Crystal & Symmetry & System & Theory & Average volume per atom [Å³ per atom] \\
\hline
HfNi$_4$S$_4$ & I-42m & (110) in-plane biaxial strain of +1% & DFT-PBEsol & 16.2 \\